DD-PBE0 on HSE06 geometries predicts that the Ta_{Al} defect in wurtzite aluminum nitride (charge 0, spin 1, about C3v symmetry, nucleus: Al with 4 N at 1.87 to 1.91 Å, 3.31 Å from the atom with the most spin, mean of 3 alike) (remark: the sign means little, as η is near 1) has a ²⁷Al quadrupolar coupling constant of 2.70 MHz.